| Formula | Theory | Remark | Valence band offset (VBO, barrier for holes from the semiconductor into the insulator) [eV] |
|---|---|---|---|
| amorphous Pr0.7Ga0.3O1.5/gallium nitride | r²SCAN with hybrid band edges | a learned potential made the glass; 4f levels left out | 0.628 |